First-principles data

## strontium orthoplumbate (space group Pbam), neutral strontium monovacancy (V_Sr), 28-atom supercell
PBEsol results
total spin moment per cell: 2 Bohr magnetons
largest single-site spin moment (m_max): 0.284 Bohr magnetons

## ZrSSe (space group P3m1), freestanding sheet, 5 layers thick
r2SCAN+D3(BJ) results
me*: 0.49 m0

## Zr3TiN4 (space group Pm-3m)
PBE results
density of electronic states g(E) within roughly 0.4 eV on either side of the Fermi level: 0.393 states/eV per atom

## Sc2InN3 (space group Immm), (010) surface, 4.5 Å film
PBE results
theoretical direct gap Eg,dir: 1.640 eV

## Sb4Se5S, freestanding sheet
PBE+D3 results
ionization potential (IP): 5.23 eV

## NaZnAs(100) slab (space group P4/nmm), t_film = 8.2 Å
vdW-DF-cx results
theoretical direct gap Eg,dir: 0.412 eV

## GaAlNAs(11-20) slab (space group P3m1), t_film = 3.6 Å
PBE results
nearest-neighbor distance averaged over all atoms: 1.973 angstrom
vertical distance between the film's topmost and bottommost nuclei: 2.902 angstrom
shortest interatomic distance: 1.806 angstrom

## V6OsGe (space group Pm-3), gallium-for-germanium substitution (Ga_Ge), on 1 of 4 sublattice sites
PBE results
a-axis length: 4.775 angstrom
avg. dopant–NN distance (12 neighbors): 2.686 angstrom
volume change per atom: 0.093 %